- oxygen diffusion along the Σ=5 (001) twist boundary of face-centred cubic Ir: PBEsol (remark: the same calculation in r2SCAN missed its lab check) activation energy including any defect formation (along [310]) 1.63 eV, activation energy including any defect formation (along [-130]) 1.63 eV, activation energy in the easiest direction minus the bulk's -1.03 eV, activation energy in the easiest direction minus the bulk's, plus the segregation energy -2.55 eV
- S diffusion in bulk Rh: RPBE (remark: the same calculation in r2SCAN missed its lab check) activation energy including any defect formation 2.08 eV